1. cubic scandium oxide (space group Ia3̄), Ru at an interstitial site: DD-RSH-CAM (remark: this charge state isn't settled) distance from the Ru atom to its nearest neighbour, O (charge +5) 1.91 Å, distance from the Ru atom to its nearest neighbour, O (charge +4) 1.93 Å, distance from the Ru atom to its nearest neighbour, O (charge +3) 2.03 Å, distance from the Ru atom to its nearest neighbour, O (charge +2) 2.09 Å, distance from the Ru atom to its nearest neighbour, O (charge +1) 2.12 Å, distance from the Ru atom to its nearest neighbour, O (charge 0) 2.12 Å
2. rhombohedral barium titanate, Ru at an interstitial site: HSE06 hybrid DFT distance from the Ru atom to its nearest neighbour, O (charge 0) 2.06 Å